First-principles data

the surface reaction Co(CO)3(NO)_ads → Co(CO)3_ads + NO_ads over Co(0001) was studied in RPBE//rev-vdW-DF2 (remark: a ligand is bound by another atom than usual; it probably has a faster way to split), where its forward activation barrier from the adsorbed reactant equals 0.11 eV.

the surface reaction CH3C(O)CC(CH3)O_ads → CH3C(C)O_ads + CH3CO_ads over Ir(111) was studied in r2SCAN+rVV10//rev-vdW-DF2 (remark: the same calculation in rev-vdW-DF2 missed its lab check), where its forward activation barrier from the adsorbed reactant equals 0.74 eV.